* free-standing (011) slab of polar orthorhombic (Pca21) ZrO2 with 8 cation layers, polarized along c, with F⁻ adsorbates on the positive surface and fluorine substituted for oxygen on the negative, each at a coverage of 2 per 38 Å²: r²SCAN+rVV10 (remark: not checked against measurements; includes the effect of the field from its faces' net charge; it may have no barrier to the lower form; only metastable) excess stress per surface in the direction of the 5.27 Å cell edge (positive values tensile) -1.66 N/m, half the slab's total excess 2D stress perpendicular to the 5.27 Å lattice vector (tensile positive) 3.46 N/m, magnitude of the excess shear force per unit length per face along the 5.27 Å cell edge 0.02 N/m